DFT results

GeTiO4 (P-42_1m), on the lattice of HfTiO4
functional: DFT (PBE)
average nearest-neighbour interatomic distance: 1.982 Å
average Ge-site bond length (6 nearest neighbors): 2.016 Å

GeSe, freestanding sheet, +1.6% uniaxial strain in its plane, at right angles to a shortest lattice vector
functional: DFT (PBE)
average nearest-neighbour interatomic distance: 2.565 Å
distance between the outermost atomic planes: 1.436 Å
min. Se–1NN distance: 2.565 Å
maximum distance from Se to its first-shell neighbors: 2.582 Å
in-plane lateral strain: -0.307 %

NiO (P4/nmm), on the lattice of SnO
functional: rev-vdW-DF2
average nearest-neighbour interatomic distance: 1.923 Å
average Ni-site bond length (4 nearest neighbors): 1.923 Å

TiSnS4, freestanding sheet, -3% biaxial strain in its plane
functional: DFT (PBE)
average nearest-neighbour interatomic distance: 2.463 Å
distance between the outermost atomic planes: 2.995 Å
min. S–1NN distance: 2.436 Å
maximum distance from S to its first-shell neighbors: 2.589 Å

AgIn (P3m1), +1.6% uniaxial strain along [0001], other dimensions held
functional: r2SCAN meta-GGA
average nearest-neighbour interatomic distance: 2.927 Å
min. In–1NN distance: 2.991 Å
maximum distance from In to its first-shell neighbors: 3.292 Å

Ti6CN5 (C2/m), +2% biaxial strain in the (100) plane, other dimensions held
functional: r2SCAN meta-GGA
average nearest-neighbour interatomic distance: 2.126 Å
min. N–1NN distance: 2.139 Å
maximum distance from N to its first-shell neighbors: 2.217 Å

GeSiC2 (P-4m2), -2.25% biaxial strain in the (001) plane, other dimensions held
functional: DFT (PBE)
average nearest-neighbour interatomic distance: 1.898 Å
min. Si–1NN distance: 1.880 Å
maximum distance from Si to its first-shell neighbors: 1.880 Å

WMoTe4, freestanding sheet
functional: DFT (PBEsol)
average nearest-neighbour interatomic distance: 2.702 Å
distance between the outermost atomic planes: 3.612 Å
lattice parameter a: 3.486 Å
cell parameter along the b axis: 6.040 Å
average Te-site bond length (3 nearest neighbors): 2.704 Å

LuScO3 (I4/mcm), on the lattice of BiScO3
functional: DFT (PBE)
average nearest-neighbour interatomic distance: 2.156 Å
average Lu-site bond length (4 nearest neighbors): 2.417 Å

Sc4COCl4, freestanding sheet, +0.75% biaxial strain in its plane
functional: DFT (PBEsol)
average nearest-neighbour interatomic distance: 2.377 Å
distance between the outermost atomic planes: 5.698 Å
min. Sc–1NN distance: 2.243 Å
maximum distance from Sc to its first-shell neighbors: 2.572 Å

CoFeN2 (P-4m2), +2.4% biaxial strain in the (001) plane, other dimensions held
functional: DFT (PBEsol)
average nearest-neighbour interatomic distance: 1.836 Å
min. Fe–1NN distance: 1.827 Å
maximum distance from Fe to its first-shell neighbors: 1.827 Å

In2GaAl2Sb5 (Cm), -4.5% biaxial strain in the (001) plane, other dimensions held
functional: r2SCAN meta-GGA
average nearest-neighbour interatomic distance: 2.619 Å
min. Al–1NN distance: 2.584 Å
maximum distance from Al to its first-shell neighbors: 2.615 Å

GaSe, freestanding sheet, -0.8% uniaxial strain along a shortest lattice vector
functional: DFT (PBEsol)
average nearest-neighbour interatomic distance: 2.453 Å
distance between the outermost atomic planes: 4.821 Å
min. Se–1NN distance: 2.464 Å
maximum distance from Se to its first-shell neighbors: 2.469 Å
in-plane lateral strain: 0.197 %

PbTiO3 (R3m), on the lattice of BaTiO3
functional: DFT (PBEsol)
average nearest-neighbour interatomic distance: 1.989 Å
average Pb-site bond length (12 nearest neighbors): 2.854 Å

Sn4SeSTe2 (P2/m), on the lattice of Pb4SeSTe2
functional: DFT (PBEsol)
average nearest-neighbour interatomic distance: 3.055 Å
average Sn-site bond length (6 nearest neighbors): 3.113 Å

LaYGa2O6 (P-3m1), on the lattice of LaYLu2O6
functional: DFT (PBE)
average nearest-neighbour interatomic distance: 2.155 Å
average Ga-site bond length (5 nearest neighbors): 2.123 Å